Simulation summary

At the optB88-vdW level, Ir₃Hf₂Sc₂ [#166] shows a N(E) within ~0.4 eV of EF of 0.411 states/eV per atom.
According to r2SCAN-L, Zn₂YO₆ [#162] has a N(E) within ~0.4 eV of EF of 1.196 states/eV per atom.
At the DFT (r2SCAN) level, a neutral Pd-on-Zn antisite (site 2 of 3) in AlZn₄Pd₃La₂ [#115] (30-atom simulation cell, with respect to the elemental phases) shows an E_f of -0.19 eV.
At the DFT (r2SCAN) level, a (100) slab of AgRbO₂ [#63] (film thickness 7.0 Å) shows an EA of 3.44 eV.